Calculated properties

We ran r²SCAN on Ga incorporated on the Si sublattice in Be1 Hf1 Si1 (space group P6_3/mmc, No. 194) (1 in 24) and found that its lattice parameter a is 3.700 angstrom, its length of lattice vector c is 7.111 angstrom, its mean distance between the dopant and its 3 nearest neighbours is 2.158 angstrom and its change in average atomic volume is 0.257 %.
When a neutral Cu vacancy in ScCoCuSn (space group F-43m) (32-atom cell) is calculated with GGA-PBEsol (remark: doubtful: the cells may differ in a second way, such as a distortion that only some of them made, so their differences needn't come from the stated change), the electronic DOS in a window of about ±0.4 eV centered on the Fermi energy is 0.743 states/eV per atom.
We ran r²SCAN on neutral N at an interstitial site in As1 Mn1 O1 Rh1 (space group P4/nmm, No. 129) (32-atom cell) and found that its largest atomic shift in the host crystal is 0.808 angstrom.
When Ge2 S2 Se6 Sn1 Zr1 (space group P1, No. 1) is calculated with r²SCAN+rVV10 (remark: doubtful: the cell and its end members may not have kept one structure), the mixing energy relative to GeSnSSe3 and GeZrSSe3 in the Cm structure is 12.22 meV atom⁻¹.